Computed values

One impact of a neutral 35 eV Ar atom on Cl-terminated Si0.5Ge0.5(100)-(2×1) (one Cl per dimer atom) (incident along the normal, aimed at a point 0.1 Å from the highest atom, which is Cl, on a line that passes 0.10 Å from Cl 2.0 Å above the top and 0.75 Å from Ge at the top, slab at 0 K, depths below the host's highest atom, negative above it) was studied in r2SCAN molecular dynamics (remark: one trajectory, not a mean), where its projectile d_NN (t = 53.5 fs) equals 3.38 Å, its projectile d_NN (t = 75.4 fs) equals 3.74 Å, its projectile d_NN (t = 99.5 fs) equals 3.84 Å and its projectile d_NN (t = 123.8 fs) equals 4.07 Å.
One impact of a neutral 50 eV Ar atom on β-Si3N4(0001) with 6.0 NH2 and 6.0 NH per nm² after 6.0 NH2 per nm² were exchanged for Cl (incident along the normal, aimed at a point 0.1 Å from the highest Si atom, on a line that passes 1.00 Å from Cl 1.7 Å above the top and 0.10 Å from Si 0.1 Å below the top, slab at 0 K, depths below the host's highest atom, negative above it) was studied in r2SCAN molecular dynamics (remark: one trajectory, not a mean), where its projectile d_NN (t = 32.1 fs) equals 1.97 Å, its projectile d_NN (t = 72.7 fs) equals 2.40 Å, its projectile d_NN (t = 125.9 fs) equals 2.34 Å, its projectile d_NN (t = 191.3 fs) equals 3.25 Å and its projectile d_NN (t = 238.8 fs) equals 3.86 Å.
Within r2SCAN molecular dynamics, one impact of a neutral 25 eV Br atom on fluorinated monoclinic HfO2(-111), with 18.3 F per nm² (incident along the normal, on a line that passes 1.14 Å from F 1.0 Å above the top and 1.30 Å from Hf 0.5 Å below the top, slab at 0 K, depths below the host's highest atom, negative above it) (remark: one trajectory, not a mean) is found to have a projectile d_NN (t = 52.5 fs) of 1.96 Å, a projectile d_NN (t = 60.7 fs) of 2.09 Å, a projectile d_NN (t = 120.3 fs) of 2.57 Å, a projectile d_NN (t = 182.3 fs) of 2.77 Å, a projectile d_NN (t = 215.3 fs) of 3.06 Å and a projectile d_NN (t = 281.3 fs) of 3.19 Å.
One impact of a neutral 75 eV Ar atom on initially bare Si(100), with buckled dimers (p(2×2)), after adding 13.5 F per nm² (incident along the normal, aimed at a point 0.1 Å from the middle of the widest gap between the top atoms, on a line that passes 1.44 Å from F 0.5 Å below the top and 0.89 Å from Si 3.5 Å below the top, slab at 0 K, depths below the host's highest atom, negative above it) was studied in r2SCAN molecular dynamics (remark: one trajectory, not a mean), where its projectile d_NN (t = 511.3 fs) equals 2.99 Å.
One impact of a neutral 5 eV Cl atom on clean TiN(100) (incident along the normal, aimed at a point 0.1 Å from the highest Ti atom, on a line that passes 0.10 Å from Ti 0.2 Å below the top and 0.10 Å from N 2.2 Å below the top, slab at 0 K, depths below the host's highest atom, negative above it) was studied in r2SCAN molecular dynamics (remark: one trajectory, not a mean), where its projectile d_NN (t = 76.1 fs) equals 3.44 Å, its projectile d_NN (t = 97.8 fs) equals 3.40 Å, its projectile d_NN (t = 170.7 fs) equals 3.10 Å, its projectile d_NN (t = 223.6 fs) equals 2.32 Å, its projectile d_NN (t = 292.1 fs) equals 2.82 Å and its projectile d_NN (t = 367.6 fs) equals 2.58 Å.